Computed values

YScLu4Ta2O14 [C2/m] was studied in PBEsol (remark: doubtful: the cell and its end members may not have kept one structure), where its mixing energy relative to YLu2TaO7 and ScLu2TaO7 in the Cmcm structure equals -3.263 meV atom⁻¹.

Measurements on unstrained SiC (3C, F-43m) find a smallest direct gap of 5.8 eV (X5v-X1c critical point transition, assigned with band calculation, reflectivity). Within r2SCAN+rVV10, SiC [P-6m2] (+1% strain along [11-20], no Poisson relaxation) is found to have a theoretical Eg (direct) of 2.189 eV.